Calculated properties

Task: estimate the HSE06 hybrid DFT result for the neutral As vacancy (site 1 of 5) in rhombohedral In4Ga3P2As5 [R3m] (supercell of 42 atoms) (remark: doubtful).
Answer: net spin moment of the cell 0.500 μB and largest spin moment on one atom 0.075 μB

Task: estimate the HSE06 hybrid DFT result for a Mg-for-Ta substitution in β-TaNO (1 out of 8).
Answer: net spin moment of the cell 1 μB and largest spin moment on one atom 0.342 μB

Q: What does vdW-DF-C09 give for V substituting for Ti in Li2Ag2TiS4 [I-42m] (1 in 4)?
A: The net spin moment of the cell is 1 μB and the largest spin moment on one atom is 0.912 μB.

Q: What does rev-vdW-DF2 give for an As-for-S substitution (site 2 of 2) in rhombohedral Sc3InS6 [R3] (As doping level: 16.7%) (remark: doubtful: the moment doesn't fit the electron count, so bands are partly filled on this k-mesh)?
A: The net spin moment of the cell is 0.816 μB and the largest spin moment on one atom is 0.252 μB.

Task: estimate the DFT-LDA result for the neutral Zn vacancy in cubic ZnTiF6 [Fm-3m] (supercell of 32 atoms).
Answer: net spin moment of the cell 2 μB and largest spin moment on one atom 0.150 μB

Task: estimate the PBEsol+SOC result for a Mo-for-Al substitution in Rh2O3(II)-type Al2O3 (Mo doping level: 12.5%).
Answer: net spin moment of the cell 2.994 μB and largest orbital moment on one atom, in size 0.061 μB

Q: What does DFT (PBEsol) give for Cr substituting for V in TaVO5 [Pnma] (1 in 4)?
A: The net spin moment of the cell is 1 μB and the largest spin moment on one atom is 0.620 μB.

Q: What does optB88-vdW give for a Li-for-Pt substitution in monoclinic Rb2PtTe2 [C2/m] (1 out of 7) (remark: doubtful)?
A: The net spin moment of the cell is 0.447 μB and the largest spin moment on one atom is 0.079 μB.

Q: What does SCAN+rVV10 give for a vanadium-for-Ga substitution in TlSe-type InGaTe2 [I4/mcm] (1 out of 8)?
A: The net spin moment of the cell is 1.926 μB and the largest spin moment on one atom is 2.056 μB.

Task: estimate the r2SCAN+rVV10 result for a Sn-for-Cr substitution (site 1 of 2) in rhombohedral CaCr2HfO6 [R3] (1 out of 8).
Answer: net spin moment of the cell 4 μB and largest spin moment on one atom 2.737 μB

Task: estimate the TASK result for an As-for-C substitution in cubic AgBC4N4 [P-43m] (1 out of 16).
Answer: net spin moment of the cell 1 μB and largest spin moment on one atom 0.242 μB

Task: estimate the r2SCAN meta-GGA result for a Ti-for-vanadium substitution in zircon ScVO4 (1 out of 8).
Answer: net spin moment of the cell 1 μB and largest spin moment on one atom 0.153 μB

Task: estimate the r2SCAN meta-GGA result for a Pd-for-Mg substitution in tetragonal MgAl2O4 [I4_1/amd] (1 out of 4).
Answer: net spin moment of the cell 2 μB and largest spin moment on one atom 1.303 μB

Task: estimate the r2SCAN+rVV10 result for a Ti-for-In substitution in tetragonal In4PAs2Sb [I-42m] (1 out of 16).
Answer: net spin moment of the cell 0.926 μB and largest spin moment on one atom 0.790 μB

Q: What does DFT-LDA give for a Cr-for-Al substitution in chalcopyrite CuAlS2 [I-42d] (1 out of 10)?
A: The net spin moment of the cell is 3 μB and the largest spin moment on one atom is 3.293 μB.

Task: estimate the DFT (PBEsol) result for an Ag-for-Cd substitution in γ-H2CdO2 (1 out of 6).
Answer: net spin moment of the cell 1 μB and largest spin moment on one atom 0.442 μB

Task: estimate the HISS result for neutral antisite Hf on the vanadium sublattice in a sheet of HfTiV2Se8 (supercell of 36 atoms) (remark: doubtful).
Answer: net spin moment of the cell 7.49 μB and largest spin moment on one atom 1.766 μB

Task: estimate the r2SCAN meta-GGA result for a Mn-for-Cu substitution in monoclinic Cu2Al2S3Se [C2] (1 out of 8) (remark: doubtful: the moment doesn't fit the electron count, so bands are partly filled on this k-mesh).
Answer: net spin moment of the cell 4.111 μB and largest spin moment on one atom 3.789 μB

Task: estimate the DFT-LDA result for Co substituting for Zn in chalcopyrite ZnSnAs2 [I-42d] (1 in 10) (remark: doubtful).
Answer: net spin moment of the cell 0.065 μB and largest spin moment on one atom 0.094 μB

Task: estimate the LDA+U result for a Bi-for-Ba substitution in tetragonal BaWO4 (1 out of 4).
Answer: net spin moment of the cell 0.992 μB and largest spin moment on one atom 0.380 μB

Q: What does DFT-LDA give for a Se-for-Cl substitution (site 2 of 4) in rhombohedral AgCl [R3m] (1 out of 16) (remark: doubtful: the moment doesn't fit the electron count, so bands are partly filled on this k-mesh)?
A: The net spin moment of the cell is 0.776 μB and the largest spin moment on one atom is 0.334 μB.

Q: What does r2SCAN+rVV10 give for a Pd-for-Cu substitution in hexagonal CuCNS [P6_3mc] (1 out of 8) (remark: doubtful)?
A: The net spin moment of the cell is 0.500 μB and the largest spin moment on one atom is 0.184 μB.

Task: estimate the rSCAN result for the neutral Au vacancy in orthorhombic CsRbAuP [Amm2] (supercell of 32 atoms) (remark: doubtful: the moment doesn't fit the electron count, so bands are partly filled on this k-mesh).
Answer: net spin moment of the cell 0.774 μB and largest spin moment on one atom 0.120 μB

Q: What does r2SCAN+D3(BJ) give for a Ta-for-Ca substitution (10-fold site) in orthorhombic Ca3SiO [Imma] (1 out of 18)?
A: The net spin moment of the cell is 2.937 μB and the largest spin moment on one atom is 1.239 μB.